Simulation summary

## CoMgO₆Sr₃ (C2/c, No. 15)
r²SCAN+U results
shear modulus: 68.4 GPa
Young's modulus: 173 GPa
Poisson ratio: 0.27
density: 5.20 g/cm³
hydrostatic bulk modulus: 124 GPa
universal anisotropy index: 0.40